* intermetallic NiGa2 (space group #139): DFT (r2SCAN) bulk modulus 123 GPa
* intermetallic Hf2Zn (space group #139): DFT (r2SCAN) bulk modulus 118 GPa